Calculated properties

Within derived from AMSET without the carriers' screening of phonons (r²SCAN's bands fitted to HSE06's, with spin-orbit coupling), and from the phonons' Boltzmann equation (r²SCAN+rVV10), GaInAu2Te4 in I222, #23 (temperature: 300) is found to have a maximum p-type thermoelectric figure of merit at 600 K (κ_L scaled from 300 K) of 1.26.
Within derived from AMSET without the carriers' screening of phonons (r²SCAN's bands fitted to HSE06's, with spin-orbit coupling), and from the phonons' Boltzmann equation (r²SCAN), GaInNa2Ge4 in Cc, #9 (temperature: 300) is found to have a maximum p-type thermoelectric figure of merit at 600 K (κ_L scaled from 300 K) of 2.07.
Within derived from AMSET without the carriers' screening of phonons (r²SCAN's bands fitted to HSE06's, with spin-orbit coupling), and from the phonons' Boltzmann equation (r²SCAN+rVV10), Au4Ba8AsP3 in Pm-3m, #221 (temperature: 600, bands: hse06, carriers: holes, doping: 19) is found to have a maximum p-type thermoelectric figure of merit at 600 K (κ_L scaled from 300 K) of 1.81.
Within derived from AMSET without the carriers' screening of phonons (r²SCAN's bands fitted to HSE06's, with spin-orbit coupling), and from the phonons' Boltzmann equation (r²SCAN), indium monosulfide (InS) in Pnnm, #58 (temperature: 300) is found to have a maximum p-type thermoelectric figure of merit at 600 K (κ_L scaled from 300 K) of 0.12.
AgCu7P16 in P1, #1 (temperature: 300) was studied in derived from AMSET without the carriers' screening of phonons (r²SCAN's bands fitted to HSE06's, with spin-orbit coupling), and from the phonons' Boltzmann equation (r²SCAN), where its maximum p-type thermoelectric figure of merit at 600 K (κ_L scaled from 300 K) equals 3.55.
Within derived from AMSET without the carriers' screening of phonons (r²SCAN's bands fitted to HSE06's, with spin-orbit coupling), and from the phonons' Boltzmann equation (r²SCAN), VAuCu2Se4 in P31, #144 (temperature: 300) is found to have a maximum p-type thermoelectric figure of merit at 600 K (κ_L scaled from 300 K) of 2.53.
Bi2MgTe4 in R-3m was studied in derived from AMSET without the carriers' screening of phonons (r²SCAN's bands fitted to HSE06's, with spin-orbit coupling), and from the phonons' Boltzmann equation (r²SCAN+rVV10), where its maximum p-type thermoelectric figure of merit at 600 K (κ_L scaled from 300 K) equals 0.4.
Within derived from AMSET without the carriers' screening of phonons (r²SCAN's bands fitted to HSE06's, with spin-orbit coupling), and from the phonons' Boltzmann equation (r²SCAN+rVV10), Ba2CeThAs4 in Imma (temperature: 600, bands: hse06, carriers: holes, doping: 19) is found to have a maximum p-type thermoelectric figure of merit at 600 K (κ_L scaled from 300 K) of 0.31.
Within derived from AMSET without the carriers' screening of phonons (r²SCAN's bands fitted to HSE06's, with spin-orbit coupling), and from the phonons' Boltzmann equation (r²SCAN), InPdHfLi in F-43m, #216 (temperature: 300) is found to have a maximum p-type thermoelectric figure of merit at 600 K (κ_L scaled from 300 K) of 0.67.
Zn2AgBO4 in I-42m, #121 was studied in derived from AMSET without the carriers' screening of phonons (r²SCAN's bands fitted to HSE06's, with spin-orbit coupling), and from the phonons' Boltzmann equation (r²SCAN), where its maximum p-type thermoelectric figure of merit at 600 K (κ_L scaled from 300 K) equals 0.12.
ordered HgAs0.75P1.25 in P1, #1 (temperature: 300) was studied in derived from AMSET without the carriers' screening of phonons (r²SCAN's bands fitted to HSE06's, with spin-orbit coupling), and from the phonons' Boltzmann equation (r²SCAN+rVV10), where its maximum p-type thermoelectric figure of merit at 600 K (κ_L scaled from 300 K) equals 1.70.
MgHgSn2P4 in I-4 was studied in derived from AMSET without the carriers' screening of phonons (r²SCAN's bands fitted to HSE06's, with spin-orbit coupling), and from the phonons' Boltzmann equation (r²SCAN+rVV10), where its maximum p-type thermoelectric figure of merit at 600 K (κ_L scaled from 300 K) equals 0.66.
Within derived from AMSET without the carriers' screening of phonons (r²SCAN's bands fitted to HSE06's, with spin-orbit coupling), and from the phonons' Boltzmann equation (r²SCAN+rVV10), Sn3BaS4 in Pm, #6 is found to have a maximum p-type thermoelectric figure of merit at 600 K (κ_L scaled from 300 K) of 0.37.
Within derived from AMSET without the carriers' screening of phonons (r²SCAN's bands fitted to HSE06's, with spin-orbit coupling), and from the phonons' Boltzmann equation (r²SCAN+U), Cu2MgO4 in I41/amd is found to have a maximum p-type thermoelectric figure of merit at 600 K (κ_L scaled from 300 K) of 0.030.
BiRh3NiY4Te3 in R3m, #160 (temperature: 300) was studied in derived from AMSET without the carriers' screening of phonons (r²SCAN's bands fitted to HSE06's, with spin-orbit coupling), and from the phonons' Boltzmann equation (r²SCAN+rVV10), where its maximum p-type thermoelectric figure of merit at 600 K (κ_L scaled from 300 K) equals 0.57.
Within derived from AMSET without the carriers' screening of phonons (r²SCAN's bands fitted to HSE06's, with spin-orbit coupling), and from the phonons' Boltzmann equation (r²SCAN+rVV10), Sn4CaTe5 in I4/m, #87 (temperature: 300) is found to have a maximum p-type thermoelectric figure of merit at 600 K (κ_L scaled from 300 K) of 1.88.